Calculated properties

Crystal & System & Method & Remark & Adsorption energy (negative if bound) [eV] \\
\hline
SiF4 adsorbed on bare C54-TiSi2(001) & coverage 0.64 per nm², intact & optB88-vdW & not checked against measurements; the thin slab distorts; the surface is metastable, as it has a lower form; a bond of the surface opens & -1.53 \\